First-principles data

When Co on Cd's site at the I2 stacking fault on (0001) in cadmium selenide [P63mc] (charge state 0) is calculated with HSE06 on r2SCAN geometries (remark: not checked against measurements), the ΔE_seg (site adjacent to the fault plane, nearest position, negative = segregation favored) is -0.009 eV.

We ran r2SCAN meta-GGA on an In atom (bonded to 5 O; 3.89 Å from the defect) at an O vacancy holding one H (charge -1; as H on metal; the missing O was bonded to 1 In, 2 Ga and 1 Zn; nearest metals Ga at 1.8 Å, Ga at 2.1 Å, In at 2.3 Å, Zn at 2.4 Å and In at 3.7 Å) in non-crystalline InGaZnO4 (remark: not checked against measurements; a learned potential made the glass; metals trap two of the electrons, and in HSE06 such forms are almost never as stable as charge +1; without the cell's charged background, about 0.2 eV higher per unit of positive charge; with the core hole its sign may differ) and found that its In 1s binding energy shift without final-state effects, relative to the In average in the defect-free film is 0.40 eV and its In 1s BE shift (initial state only, same atom, defective minus pristine) is 0.07 eV.

We ran ωB97M-V//ωB97X-D3(BJ) on gaseous GeCl(OH2) (name: aquachlorogermanium) (remark: not checked against measurements) and found that its adiabatic EA with the anion optimized to a complex of weakly interacting fragments is 1.21 eV.

We ran harmonic transition-state theory on r2SCAN+rVV10//rev-vdW-DF2 on the reaction BHBr2* → BHBr* + Br* on W(110) (remark: the same calculation in rev-vdW-DF2 missed its lab check on barriers) and found that its log10 k_fwd (s⁻¹) at 200 °C is 12.2, its log10 k_fwd (s⁻¹) at 300 °C is 12.2, its log10 k_fwd (s⁻¹) at 400 °C is 12.3, its log10 of the site-normalized backward rate constant in s⁻¹ at unit coverages, 300 °C is 0.7 and its reactive sticking coefficient at 300 °C (log10) is 0.0.